DFT results

compound	symmetry	method	400–700 nm absorption cross section per volume of a sphere in water in the small-particle limit [μm²/μm³]	700–1350 nm absorption cross section per volume of a sphere in water in the small-particle limit [μm²/μm³]
Ni8P2S	No. 12	r2SCAN	19	4.8
B2InLa2Rh5	No. 127	r2SCAN	12	7.7
SrCuBi	P63/mmc	r2SCAN+rVV10	14	1.4
Ba2CuNRh	No. 123	r2SCAN+rVV10	23	6.0
LaAgGa	P-6m2	r2SCAN	21	4.8
AsPSc4Se2	No. 10	r2SCAN	12	16
PdPt9Cu2	P4/mmm	r2SCAN	13	2.1
AgLa3Ni	No. 12	r2SCAN	19	4.9
Al3RhSi2Zr3	No. 189	r2SCAN	12	4.5
Ni2PrSb2	No. 129	r2SCAN	17	6.5
Fe5Ta	No. 65	r2SCAN	11	4.1
NbAuZnGa	Pmmm	r2SCAN	12	7.0
GeNiSr	No. 12	r2SCAN	25	7.3
CuHoSi	No. 194	r2SCAN	23	4.3
Ge3Mg4SnSr2	No. 115	r2SCAN	9.5	9.7
Ge2Hf5Sn	No. 140	r2SCAN	14	7.0
BaMgIn2Ga2	P-3m1	r2SCAN	13	4.3
Y5PtAu4	P4/mmm	r2SCAN	31	6.0
CaPt2Zr2	No. 139	r2SCAN	20	7.4
InNi2Zn	No. 225	r2SCAN	24	7.6
AsCoLaN	No. 129	r2SCAN	9.6	7.5
NiPtZnZr	No. 216	r2SCAN	16	7.8
LaRhAs2	R-3m	r2SCAN	14	4.1
GaPdRhZn	No. 99	r2SCAN	22	7.1
Sc2NbRh5	Pbam	r2SCAN	12	4.2
B2CMn2Y2	No. 12	r2SCAN	14	5.7
NbTa6W2	No. 12	r2SCAN	14	5.3
Ge3Pd2RuSc3	No. 38	r2SCAN	15	6.1
Co3Ir	Pmmm	r2SCAN	12	3.7
TiMnNi2Pt2Al2	P-4m2	r2SCAN	14	6.5
BrPtTe2	No. 12	r2SCAN+rVV10	11	6.4
Cu2MgPd5	No. 139	r2SCAN	21	4.5